Calculations on BK4LiO4 [I222] with PBE yield a magnetization M of 0.0 μB per atom.
With r2SCAN+rVV10, we obtain for AuS2Tl [P4/mbm] a shear elastic modulus of 14 GPa and an elastic modulus (E) of 38 GPa.
Calculations on AsMn3NaTe2 [P2_1/m] with r²SCAN yield a magnetization M of 0.0 μB per atom.
With PBE, we obtain for Hg2Y [P6/mmm] a shear elastic modulus of 29 GPa and an elastic modulus (E) of 76 GPa.